Computed values

formula	system	theory	remark	Arrhenius activation energy for product desorption into the gas phase at 250 °C [eV]	log10 of the rate coefficient for desorption of the gaseous product in s⁻¹ at 250 °C
amorphous SiO2 with 4.1 OH per nm²	reaction O-H* + TiBr4 → O-TiBr3* + HBr, 1.45 nm² cell, gas at 10 Pa	transition-state theory on HSE06-D3(BJ)//r2SCAN+rVV10	not checked against measurements; one patch of a glass that a learned potential made; the slab has a lower form	0.27	12.5